Simulation summary

[r2SCAN+rVV10] Cs2Er2NpSe6 (space group C2/m): largest sphere-integrated spin magnetic moment (4f moments omitted) = 3.05 Bohr magnetons